PBEsol run on Ta3VW4 (P4/mmm) finished: lowest optical phonon at the zone centre (negative if imaginary) = 49.31 cm⁻¹
PBEsol run on La3FeC3 (Cmcm) finished: lowest optical phonon at the zone centre (negative if imaginary) = 65.82 cm⁻¹
MACE-MPA-0 (machine-learned potential) run on Y2NBi (P4/nmm) finished: lowest optical phonon at the zone centre (negative if imaginary) = 51.00 cm⁻¹
PET-OMat-S (machine-learned potential) run on Ti4MoCo3 (P4/mmm) finished: lowest optical phonon at the zone centre (negative if imaginary) = 73.79 cm⁻¹